Simulation summary

| compound | symmetry | case | functional | result |
|---|---|---|---|---|
| TaNb2CN2 | P3m1 | - | r²SCAN | density 10.19 g/cm³; mean distance to the nearest neighbour 2.226 Å; lattice constant a 2.983 Å; lattice constant c 8.603 Å; mean distance from the Nb site to its 6 nearest neighbours 2.239 Å |
| Mn6Fe3Co2Ni | Cm | Cm order with 33% unlike pairs | r²SCAN | density of states within about 0.4 eV of the Fermi level 1.270 states/eV per atom; energy relative to the Cm order with 67% unlike pairs -0.305 meV/atom |
| Ge6Se5Te | C2/m | at 1 GPa | WC | volume 22.8 Å³/atom |
| SrHfSe3 | I4/mcm | - | PBEsol | mean electron mass 0.29 m_e |